Within PBEsol, the lithium mercury aluminum selenide LiHg2AlSe4 [I-4] (+3% biaxial strain in the (110) plane) is found to have an energy relative to the unstrained cell of 10.90 meV/atom and a mean in-plane stress, positive in tension of 2.243 GPa.
triclinic CaGe2O5 (-1% biaxial strain in the (100) plane) was studied in r²SCAN, where its energy relative to the unstrained cell equals 2.200 meV/atom and its mean in-plane stress, positive in tension equals -3.130 GPa.
Within r²SCAN, In4Sb3Bi [P-43m] (+4.5% biaxial strain in the (001) plane) is found to have an energy relative to the unstrained cell of 23.04 meV/atom and a mean in-plane stress, positive in tension of 2.220 GPa.
the lithium thallium bromide Li3Tl2Br5 [C2/m] (+0.5% biaxial strain in the (001) plane) was studied in optB88-vdW, where its energy relative to the unstrained cell equals 0.167 meV/atom and its mean in-plane stress, positive in tension equals 0.191 GPa.
Within EAM (force field), face-centered cubic Au (+3% uniaxial strain along [110]) is found to have an energy relative to the unstrained cell of 3.546 meV/atom and a uniaxial stress, positive in tension of 1.925 GPa.
alpha-Sn [Fd-3m] (+1.6% uniaxial strain along [001]) was studied in PET-OMat-S (machine-learned potential), where its energy relative to the unstrained cell equals 0.862 meV/atom and its uniaxial stress, positive in tension equals 0.463 GPa.
Within SevenNet-0 (machine-learned potential), MnRh2Al3 intermetallic [P4/mmm] (+1.5% biaxial strain in the (001) plane, other dimensions held) is found to have an energy relative to the unstrained cell of 5.126 meV/atom and a mean in-plane stress, positive in tension of 4.125 GPa.
the barium nickel oxide BaNiO3 [P63mc] (+1% biaxial strain in the (0001) plane) was studied in r²SCAN (remark: doubtful), where its energy relative to the unstrained cell equals 1.820 meV/atom and its mean in-plane stress, positive in tension equals 2.160 GPa.
Within PBEsol, SiO2 [P21/c] (-2.4% biaxial strain in the (001) plane) is found to have an energy relative to the unstrained cell of 1.020 meV/atom and a mean in-plane stress, positive in tension of -0.620 GPa.
Cs2Sn2Cl5I [Amm2] (+2% biaxial strain in the (001) plane, other dimensions held) was studied in r²SCAN, where its energy relative to the unstrained cell equals 4.614 meV/atom and its mean in-plane stress, positive in tension equals 0.924 GPa.
Within PBEsol, CaSiTeO6 [P-6c2] (+3% uniaxial strain along [0001]) is found to have an energy relative to the unstrained cell of 4.741 meV/atom and a uniaxial stress, positive in tension of 4.172 GPa.
ZrS2 [R-3m] (+3% biaxial strain in the (0001) plane, other dimensions held) was studied in MACE-MPA-0+D3(BJ) (machine-learned potential), where its energy relative to the unstrained cell equals 19.90 meV/atom and its mean in-plane stress, positive in tension equals 4.257 GPa.
Within PBEsol, trigonal Mg3Sb2 (+1.5% uniaxial strain along [0001], other dimensions held) is found to have an energy relative to the unstrained cell of 1.430 meV/atom and a uniaxial stress, positive in tension of 1.185 GPa.
NbGa [Cmcm] (-1.5% biaxial strain in the (010) plane, other dimensions held) was studied in SevenNet-0 (machine-learned potential), where its energy relative to the unstrained cell equals 8.447 meV/atom and its mean in-plane stress, positive in tension equals -5.609 GPa.
Within GFN1-xTB (tight binding), GeSi2 [I41/amd] (+1% uniaxial strain along [100]) is found to have an energy relative to the unstrained cell of 0.783 meV/atom and a uniaxial stress, positive in tension of 1.068 GPa.
KRb3Cl4F4 [Amm2] (+1.8% shear strain between [001] and [100]) was studied in vdW-DF-C09, where its energy relative to the unstrained cell equals 0.107 meV/atom and its shear stress equals 0.086 GPa.